Computed values

Crystal	Case	Method	Remark	Activation barrier (from the adsorbed state) [eV]	Transition-state energy (relative to the separated reactants) [eV]	Reverse barrier (from the adsorbed products) [eV]
α-cristobalite SiO2(101) with 4.9 single silanols per nm²	reaction O-H* + Si(OEt)4 + H2O → O-Si(OEt)3* + EtOH + H2O (first ligand exchange), 1.63 nm² cell	rev-vdW-DF2//r2SCAN+rVV10	r2SCAN+rVV10 missed its lab check on barriers; a higher saddle may lie on the way	1.24	-0.72	1.10